DFT results

Task: estimate the DFT (PBEsol) result for trigonal MgSiAs2 (P3m1).
Answer: DOS within ~0.2 eV of E_F 0.263 states/eV per atom, average band velocity magnitude at E_F 2.994 10⁵ m/s, arithmetic mean of the Voigt and Reuss shear moduli 10.92 GPa, Young's modulus (Voigt–Reuss–Hill average) 30.68 GPa, C11 63.78 GPa and C12 54.00 GPa

Q: What does PW91 give for the (110) face of tetragonal SnSb (P4/mmm) (8.7 Å thick film) (remark: doubtful)?
A: The DOS within ~0.2 eV of E_F is 0.604 states/eV per atom.

Q: What does DFT (PBEsol) give for the (001) surface of CrSi (P213) (11.4 Å film) (remark: doubtful)?
A: The DOS within ~0.2 eV of E_F is 1.038 states/eV per atom.

Q: What does DFT (PBEsol) give for the (010) surface of HfMoSi (Pnma) (6.9 Å film)?
A: The DOS within ~0.2 eV of E_F is 0.580 states/eV per atom.

Q: What does DFT (PBE) give for the (0001) face of hexagonal Mn3Ir (P6_3/mmc) (4.0 Å thick film) (remark: doubtful)?
A: The DOS within ~0.2 eV of E_F is 1.144 states/eV per atom.

Task: estimate the DFT (PBE) result for monoclinic Ni2GeSi (P2_1/m).
Answer: DOS within ~0.2 eV of E_F 0.292 states/eV per atom

Task: estimate the DFT (PBEsol) result for the (001) face of cubic AuSb2 (Pa-3) (10.0 Å thick film).
Answer: DOS within ~0.2 eV of E_F 0.365 states/eV per atom

Task: estimate the r2SCAN meta-GGA result for the (110) surface of B2 LuAu (Pm-3m) (12.3 Å film) (remark: doubtful).
Answer: DOS within ~0.2 eV of E_F 0.570 states/eV per atom

Task: estimate the DFT-LDA result for the (001) face of orthorhombic TaW2 (Fmmm) (20.2 Å thick film).
Answer: DOS within ~0.2 eV of E_F 0.546 states/eV per atom

Task: estimate the DFT (PBEsol) result for the (11-20) surface of ZnPbNP (P3m1) (7.5 Å film).
Answer: DOS within ~0.2 eV of E_F 0.171 states/eV per atom

Q: What does r2SCAN meta-GGA give for the (010) face of monoclinic TaW3Ag (Cm) (4.6 Å thick film)?
A: The DOS within ~0.2 eV of E_F is 0.971 states/eV per atom.

Q: What does r2SCAN meta-GGA give for TiWRu2 (P4/mmm)?
A: The DOS within ~0.2 eV of E_F is 0.653 states/eV per atom and the average band velocity magnitude at E_F is 4.806 10⁵ m/s.

Task: estimate the DFT (PBE) result for the (001) face of orthorhombic TiCoSi (Pnma) (3.4 Å thick film).
Answer: DOS within ~0.2 eV of E_F 1.177 states/eV per atom

Task: estimate the DFT (PBE) result for the (100) face of tetragonal Be3Ni (I4/mmm) (9.4 Å thick film).
Answer: DOS within ~0.2 eV of E_F 0.299 states/eV per atom

Q: What does DFT (PBEsol) give for the (0001) face of α-Zr (7.8 Å thick film)?
A: The DOS within ~0.2 eV of E_F is 1.750 states/eV per atom.

Q: What does LDA (VWN) give for a (100) slab of ZrAl3 (~8 Å thick)?
A: The DOS within ~0.2 eV of E_F is 0.699 states/eV per atom.

Task: estimate the WC result for YCd2 (P6/mmm).
Answer: DOS within ~0.2 eV of E_F 0.723 states/eV per atom and average band velocity magnitude at E_F 5.332 10⁵ m/s

Task: estimate the DFT (PBE) result for trigonal PbSnBi2 (P3m1).
Answer: DOS within ~0.2 eV of E_F 0.291 states/eV per atom

Q: What does DFT (PBEsol) give for the (10-10) surface of NiAs-type CrSb (P63/mmc) (3.4 Å film)?
A: The DOS within ~0.2 eV of E_F is 0.866 states/eV per atom, the spin polarization P close to the Fermi level is 48.23 % and the maximum site-projected spin moment is 3.078 μ_B.

Q: What does DFT (PBE) give for monoclinic Ni3Bi4 (C2/m)?
A: The DOS within ~0.2 eV of E_F is 0.494 states/eV per atom.

Q: What does DFT (PBE) give for the (110) surface of K2TlIn (F-43m) (11.6 Å film) (remark: doubtful)?
A: The DOS within ~0.2 eV of E_F is 0.442 states/eV per atom.

Task: estimate the DFT (PBEsol) result for SrCaNi4As4 (C2/m).
Answer: DOS within ~0.2 eV of E_F 0.513 states/eV per atom

Task: estimate the r2SCAN meta-GGA result for tetragonal LaNiBN (P4/nmm).
Answer: DOS within ~0.2 eV of E_F 0.435 states/eV per atom

Task: estimate the DFT (PBE) result for a (010) film of BaScGeSi (about 8 Å thick (on the ordered crystal's own axes), with Pb for the outermost Ge).
Answer: DOS within ~0.2 eV of E_F 0.778 states/eV per atom